When an In atom (bonded to 5 O; 2.42 Å from the defect) at interstitial H (charge -1; as a hydroxyl; nearest metals Zn at 2.2 Å, In at 2.3 Å, In at 2.4 Å, In at 2.6 Å and Zn at 2.7 Å) in amorphous In-Zn oxide (In:Zn = 2:1) is calculated with DFT-r2SCAN (remark: not checked against measurements; a learned potential made the glass; it may ionize in a larger cell; metals trap two of the electrons, and in HSE06 such forms are almost never as stable as charge +1; includes a lasting rearrangement of the glass; without the cell's charged background, about 0.2 eV higher per unit of positive charge; with the core hole its sign may differ), the In 1s binding energy shift in the initial-state approximation, relative to the In mean in the pristine film is 0.43 eV and the defect-induced initial-state shift in the In 1s binding energy of the same atom is 0.26 eV. When an In atom (bonded to 6 O; 3.38 Å from the defect) at interstitial H (charge +1; as a hydroxyl; nearest metals Ga at 2.3 Å, In at 2.4 Å, Ga at 2.6 Å, In at 3.0 Å and In at 3.4 Å) in non-crystalline In-Ga oxide of metal composition In:Ga = 2:1 is calculated with DFT-r2SCAN (remark: not checked against measurements; a learned potential made the glass; without the cell's charged background, about 0.2 eV higher per unit of positive charge; with the core hole its sign may differ), the In 1s binding energy shift in the initial-state approximation, relative to the In mean in the pristine film is -0.09 eV and the defect-induced initial-state shift in the In 1s binding energy of the same atom is 0.00 eV. When an In atom (bonded to 4 O; to 5 O without the defect; 3.68 Å from the defect) at interstitial H (charge +1; as a hydroxyl; nearest metals Ga at 2.4 Å, Zn at 2.6 Å, In at 2.7 Å, Ga at 3.2 Å and Zn at 3.3 Å) in amorphous InGaZnO4 of low density (4.75 g/cm³) is calculated with DFT-r2SCAN (remark: not checked against measurements; a learned potential made the glass; includes a lasting rearrangement of the glass; without the cell's charged background, about 0.2 eV higher per unit of positive charge; with the core hole its sign may differ), the In 1s binding energy shift in the initial-state approximation, relative to the In mean in the pristine film is 0.75 eV and the defect-induced initial-state shift in the In 1s binding energy of the same atom is 1.14 eV. We ran DFT-r2SCAN on an In atom (bonded to 4 O and 1 H; to 5 O without the defect; 2.11 Å from the defect) at an O vacancy holding one H (charge -1; as H on metal; the missing O was bonded to 4 In; nearest metals In at 2.2 Å, In at 2.3 Å, In at 2.5 Å, In at 2.6 Å and Ga at 3.5 Å) in amorphous mixed oxide of indium, gallium and zinc in the atomic proportions 3:1:1 (remark: not checked against measurements; a learned potential made the glass; it may ionize in a larger cell; metals trap two of the electrons, and in HSE06 such forms are almost never as stable as charge +1; without the cell's charged background, about 0.2 eV higher per unit of positive charge; with the core hole its sign may differ) and found that its In 1s binding energy shift in the initial-state approximation, relative to the In mean in the pristine film is 0.68 eV and its defect-induced initial-state shift in the In 1s binding energy of the same atom is 0.36 eV. When an In atom (bonded to 6 O; 3.55 Å from the defect) at an O vacancy (charge +2; the missing O was bonded to 2 In and 2 Zn; nearest metals In at 2.4 Å, In at 2.7 Å, Zn at 2.7 Å, Zn at 2.7 Å and Zn at 2.7 Å) in non-crystalline In-Zn oxide of metal composition In:Zn = 1:1 is calculated with DFT-r2SCAN (remark: not checked against measurements; a learned potential made the glass; without the cell's charged background, about 0.2 eV higher per unit of positive charge; with the core hole its sign may differ), the In 1s binding energy shift in the initial-state approximation, relative to the In mean in the pristine film is -0.05 eV and the defect-induced initial-state shift in the In 1s binding energy of the same atom is -0.04 eV. When an In atom (bonded to 5 O; to 6 O without the defect; 2.90 Å from the defect) at interstitial H (charge -1; as a hydroxyl; nearest metals Ga at 2.5 Å, In at 2.6 Å, Ga at 2.8 Å, In at 2.9 Å and Ga at 2.9 Å) in non-crystalline In-Ga oxide of metal composition In:Ga = 1:2 is calculated with DFT-r2SCAN (remark: not checked against measurements; a learned potential made the glass; metals trap two of the electrons, and in HSE06 such forms are almost never as stable as charge +1; includes a lasting rearrangement of the glass; without the cell's charged background, about 0.2 eV higher per unit of positive charge; with the core hole its sign may differ), the In 1s binding energy shift in the initial-state approximation, relative to the In mean in the pristine film is -0.06 eV and the defect-induced initial-state shift in the In 1s binding energy of the same atom is 0.47 eV. When an In atom (bonded to 5 O; 3.60 Å from the defect) at an O vacancy (charge +2; the missing O was bonded to 2 In and 1 Zn; nearest metals Zn at 2.3 Å, In at 2.3 Å, In at 2.5 Å, Zn at 3.0 Å and Zn at 3.1 Å) in non-crystalline In-Zn oxide of metal composition In:Zn = 5:1 is calculated with DFT-r2SCAN (remark: not checked against measurements; a learned potential made the glass; without the cell's charged background, about 0.2 eV higher per unit of positive charge; with the core hole its sign may differ), the In 1s binding energy shift in the initial-state approximation, relative to the In mean in the pristine film is 0.37 eV and the defect-induced initial-state shift in the In 1s binding energy of the same atom is 0.22 eV. When an In atom (bonded to 5 O; to 6 O without the defect; 2.82 Å from the defect) at an O vacancy (charge +2; the missing O was bonded to 3 In and 1 Ga; nearest metals Ga at 2.0 Å, In at 2.3 Å, In at 2.7 Å, In at 2.8 Å and In at 3.1 Å) in non-crystalline In-Ga oxide of metal composition In:Ga = 3:1 is calculated with DFT-r2SCAN (remark: not checked against measurements; a learned potential made the glass; without the cell's charged background, about 0.2 eV higher per unit of positive charge; with the core hole its sign may differ), the In 1s binding energy shift in the initial-state approximation, relative to the In mean in the pristine film is 0.20 eV and the defect-induced initial-state shift in the In 1s binding energy of the same atom is 0.12 eV. When an In atom (bonded to 6 O; 3.97 Å from the defect) at an O vacancy holding one H (charge +1; as H on metal; the missing O was bonded to 2 In and 1 Ga; nearest metals In at 1.8 Å, In at 2.2 Å, Ga at 2.8 Å, In at 3.2 Å and In at 3.6 Å) in amorphous In-Ga-Zn oxide (In:Ga:Zn = 10:1:1) is calculated with DFT-r2SCAN (remark: not checked against measurements; a learned potential made the glass; without the cell's charged background, about 0.2 eV higher per unit of positive charge; with the core hole its sign may differ), the In 1s binding energy shift in the initial-state approximation, relative to the In mean in the pristine film is 0.30 eV and the defect-induced initial-state shift in the In 1s binding energy of the same atom is 0.13 eV. When an In atom (bonded to 6 O; 3.52 Å from the defect) at an O vacancy (charge +2; the missing O was bonded to 1 In and 2 Ga; nearest metals Ga at 2.1 Å, In at 2.3 Å, Ga at 2.4 Å, Ga at 3.0 Å and In at 3.5 Å) in non-crystalline In-Ga oxide of metal composition In:Ga = 1:1 is calculated with DFT-r2SCAN (remark: not checked against measurements; a learned potential made the glass; without the cell's charged background, about 0.2 eV higher per unit of positive charge; with the core hole its sign may differ), the In 1s binding energy shift in the initial-state approximation, relative to the In mean in the pristine film is -0.15 eV and the defect-induced initial-state shift in the In 1s binding energy of the same atom is 0.12 eV. When an In atom (bonded to 5 O; 3.64 Å from the defect) at an O vacancy (charge +2; the missing O was bonded to 1 In, 1 Ga and 1 Zn; nearest metals Ga at 2.1 Å, Zn at 2.1 Å, In at 2.2 Å, Ga at 3.1 Å and Ga at 3.3 Å) in amorphous mixed oxide of indium, gallium and zinc in the atomic proportions 3:2:1 is calculated with DFT-r2SCAN (remark: not checked against measurements; a learned potential made the glass; without the cell's charged background, about 0.2 eV higher per unit of positive charge; with the core hole its sign may differ), the In 1s binding energy shift in the initial-state approximation, relative to the In mean in the pristine film is 0.48 eV and the defect-induced initial-state shift in the In 1s binding energy of the same atom is 0.40 eV. When an In atom (bonded to 5 O; to 6 O without the defect; 2.56 Å from the defect) at an O vacancy (charge 0; the missing O was bonded to 3 In; nearest metals In at 1.5 Å, In at 2.2 Å, In at 2.6 Å, In at 3.5 Å and Zn at 3.5 Å) in amorphous mixed oxide of indium, gallium and zinc in the atomic proportions 5:1:6 is calculated with DFT-r2SCAN (remark: not checked against measurements; a learned potential made the glass; includes a lasting rearrangement of the glass; with the core hole its sign may differ), the In 1s binding energy shift in the initial-state approximation, relative to the In mean in the pristine film is 0.15 eV and the defect-induced initial-state shift in the In 1s binding energy of the same atom is 0.53 eV. We ran DFT-r2SCAN on an In atom (bonded to 5 O; to 6 O without the defect; 3.19 Å from the defect) at an O vacancy holding two H (charge +2; as one H on metal and a hydroxyl; the missing O was bonded to 4 In; nearest metals In at 2.1 Å, In at 2.3 Å, In at 2.3 Å, In at 2.6 Å and Ga at 3.5 Å) in amorphous mixed oxide of indium, gallium and zinc in the atomic proportions 3:1:2 (remark: not checked against measurements; a learned potential made the glass; without the cell's charged background, about 0.2 eV higher per unit of positive charge; with the core hole its sign may differ) and found that its In 1s binding energy shift in the initial-state approximation, relative to the In mean in the pristine film is -0.48 eV and its defect-induced initial-state shift in the In 1s binding energy of the same atom is -0.12 eV. We ran DFT-r2SCAN on an In atom (bonded to 6 O; 3.72 Å from the defect) at an O vacancy with one H 2.1 Å away (charge -1; as H on metal; the missing O was bonded to 2 In and 1 Ga; the metals nearest to the vacant site are Ga at 1.5 Å, In at 1.7 Å, In at 2.3 Å, Ga at 3.8 Å and In at 3.9 Å) in amorphous mixed oxide of indium, gallium and zinc in the atomic proportions 2:1:1 (remark: not checked against measurements; a learned potential made the glass; metals trap two of the electrons, and in HSE06 such forms are almost never as stable as charge +1; without the cell's charged background, about 0.2 eV higher per unit of positive charge; with the core hole its sign may differ) and found that its In 1s binding energy shift in the initial-state approximation, relative to the In mean in the pristine film is 0.06 eV and its defect-induced initial-state shift in the In 1s binding energy of the same atom is -0.06 eV. We ran DFT-r2SCAN on an In atom (bonded to 5 O and 1 H; to 6 O without the defect; 2.28 Å from the defect) at an O vacancy holding one H (charge +1; as H on metal; the missing O was bonded to 4 In; nearest metals In at 2.2 Å, In at 2.3 Å, In at 2.3 Å, In at 2.6 Å and In at 3.9 Å) in a-In<sub>2</sub>O<sub>3</sub> (remark: not checked against measurements; a learned potential made the glass; without the cell's charged background, about 0.2 eV higher per unit of positive charge; with the core hole its sign may differ) and found that its In 1s binding energy shift in the initial-state approximation, relative to the In mean in the pristine film is 0.47 eV and its defect-induced initial-state shift in the In 1s binding energy of the same atom is 0.34 eV. We ran DFT-r2SCAN on an In atom (neighbours O at 2.03, 2.09, 2.10, 2.20 and 2.27 Å; nearest metal Zn at 3.08 Å; 2.49 Å from the defect) at interstitial H (charge +1; as a hydroxyl; nearest metals In at 2.5 Å, In at 2.5 Å, In at 2.8 Å, In at 3.0 Å and In at 3.3 Å) in amorphous mixed oxide of indium, gallium and zinc in the atomic proportions 4:1:1 (remark: not checked against measurements; a learned potential made the glass; without the cell's charged background, about 0.2 eV higher per unit of positive charge; with the core hole its sign may differ) and found that its In 1s binding energy shift in the initial-state approximation, relative to the In mean in the pristine film is 0.24 eV and its defect-induced initial-state shift in the In 1s binding energy of the same atom is 0.43 eV.